Computed values

Calculations on ordered Hf0.5Zr0.5O2 [Cmmm, #65] with PBEsol yield a maximum first-shell bond length around oxygen of 2.100 Å.